Simulation summary

formula & space group & system & theory & A_iso(¹³C) [MHz] & b(¹³C) (where A∥ = a + 2b) [MHz] & local spin population from Voronoi analysis [electrons] & integrated s spin density inside the atomic PAW sphere [electrons] & l = 1 component of the spin population in the atom's PAW sphere [electrons] \\
\hline
4H-carborundum & P6_3mc & B–O complex (B_C–O_i), 4H polytype, charge +2, spin 1/2, on the quasi-cubic site of C, about Cs symmetry, nucleus: C with 4 Si at 1.86 to 1.91 Å, 3.13 Å from the atom with the most spin, mean of 2 alike & HSE & 5.46 & 4.06 & 0.035 & 0.001 & 0.020 \\